DFT results

| formula | space group | system | functional | remark | result |
|---|---|---|---|---|---|
| AlInLa | P31m | neutral antisite indium on the aluminum sublattice (In_Al) (next to 6 In and 3 La), 27 atoms per supercell | HISS | - | density of states within about 0.4 eV of the Fermi level 0.459 states/eV per atom |
| RhMgSr2O6 | I4/m | neutral strontium monovacancy (V_Sr), 30 atoms per supercell | PBEsol | not the ground state; doubtful | density of states within about 0.4 eV of the Fermi level 0.647 states/eV per atom; spin polarisation near the Fermi level -1.63 %; net spin moment of the cell 0.788 μB; largest spin moment on one atom 0.835 μB |
| La4Ge2As | I-42d | aluminum replacing germanium (Al_Ge), 1-in-8 replacement | r²SCAN+SOC | - | density of states within about 0.4 eV of the Fermi level 0.699 states/eV per atom |
| Nb2Ta3N5 | P-6m2 | - | vdW-DF | - | density of states within about 0.4 eV of the Fermi level 0.117 states/eV per atom |
| W4SrO12 | Im-3m | neutral native tungsten interstitial (W_i), 34 atoms per supercell | HSE12s | doubtful: the cell's symmetry or starting geometry may have kept it from a lower structure | density of states within about 0.4 eV of the Fermi level 0.242 states/eV per atom |
| PtPdIn | C2/m | - | PBEsol | - | density of states within about 0.4 eV of the Fermi level 0.371 states/eV per atom |
| Sr2SnGe2 | P4/mbm | neutral Ge vacancy, 30-atom cell | HSE06 | - | density of states within about 0.4 eV of the Fermi level 0.352 states/eV per atom |
| In3Pd12W | P4/mmm | neutral antisite indium on the palladium sublattice (In_Pd) (site 1 of 5), 32 atoms per supercell | MS-B86bl | - | density of states within about 0.4 eV of the Fermi level 0.546 states/eV per atom |